Within DFT (PBEsol), GeCSi$_6$O$_{16}$ (P$\bar{4}$) is found to have a ΔH$_{mix}$ relative to GeSi$_3$O$_8$ (P$\bar{4}$) and CSi$_3$O$_8$ (P$\bar{4}$) of 0.623 meV per atom.